Calculated properties

Calculations on the Zr–Ti complex (Zr_Al–Ti_Al) in wurtzite AlN (charge 0, spin 1, about Cs symmetry, nucleus: Al with 4 N at 1.88 to 1.91 Å, 3.02 Å from the atom with the most spin, mean of 2 alike) with HSE (remark: the ground state is unsure) yield a quadrupole coupling constant C_Q(²⁷Al) of -1.90 MHz, an asymmetry parameter η of 0.89, a site spin magnetisation (Voronoi-cell integration) of 0.003 electrons, a site-projected net spin of s character (PAW sphere) of 0.001 electrons and a p-orbital spin population in the atom's PAW sphere of 0.001 electrons.